First-principles data

Hf2PdSb3 [P-4m2] was studied in PBEsol + SOC, where its ρ(300 K) equals 43.0 μΩ cm.